DFT results

amorphous Ga-Zn oxide (Ga:Zn = 2:1), Ga atom (bonded to 4 O; 3.62 Å from the defect) at an O vacancy (charge 0; the missing O was bonded to 2 Ga and 1 Zn; nearest metals Ga at 1.4 Å, Ga at 1.7 Å, Zn at 2.3 Å, Ga at 3.1 Å and Ga at 3.1 Å) | r2SCAN meta-GGA (remark: not checked against measurements; a learned potential made the glass; with the core hole its sign may differ) | initial-state Ga 1s core-level binding energy shift relative to the Ga average in the defect-free film: -0.31 eV | initial-state gallium 1s core-electron binding energy minus that of the same atom without the defect: -0.17 eV
non-crystalline In-Ga oxide of metal composition In:Ga = 1:2, Ga atom (bonded to 5 O; 3.48 Å from the defect) at an O vacancy holding one H (charge -1; as H on metal; the missing O was bonded to 1 In and 3 Ga; nearest metals Ga at 1.7 Å, Ga at 1.9 Å, Ga at 2.2 Å, In at 2.5 Å and Ga at 3.4 Å) | r2SCAN meta-GGA (remark: not checked against measurements; a learned potential made the glass; it may ionize in a larger cell; metals trap two of the electrons, and in HSE06 such forms are almost never as stable as charge +1; without the cell's charged background, about 0.2 eV higher per unit of positive charge; with the core hole its sign may differ) | initial-state Ga 1s core-level binding energy shift relative to the Ga average in the defect-free film: -0.44 eV | initial-state gallium 1s core-electron binding energy minus that of the same atom without the defect: -0.24 eV
non-crystalline Ga2O3, Ga atom (bonded to 5 O; 3.65 Å from the defect) at an O vacancy (charge +2; the missing O was bonded to 3 Ga; nearest metals Ga at 1.4 Å, Ga at 2.0 Å, Ga at 2.3 Å, Ga at 2.7 Å and Ga at 3.3 Å) | r2SCAN meta-GGA (remark: not checked against measurements; a learned potential made the glass; without the cell's charged background, about 0.2 eV higher per unit of positive charge; with the core hole its sign may differ) | initial-state Ga 1s core-level binding energy shift relative to the Ga average in the defect-free film: -0.07 eV | initial-state gallium 1s core-electron binding energy minus that of the same atom without the defect: -0.07 eV
non-crystalline Ga-Zn oxide of metal composition Ga:Zn = 1:1, Ga atom (bonded to 4 O; 3.62 Å from the defect) at an O vacancy (charge +2; the missing O was bonded to 1 Ga and 2 Zn; nearest metals Zn at 2.5 Å, Zn at 2.5 Å, Ga at 2.8 Å, Ga at 3.1 Å and Ga at 3.4 Å) | r2SCAN meta-GGA (remark: not checked against measurements; a learned potential made the glass; includes a lasting rearrangement of the glass; without the cell's charged background, about 0.2 eV higher per unit of positive charge; with the core hole its sign may differ) | initial-state Ga 1s core-level binding energy shift relative to the Ga average in the defect-free film: -0.04 eV | initial-state gallium 1s core-electron binding energy minus that of the same atom without the defect: 0.00 eV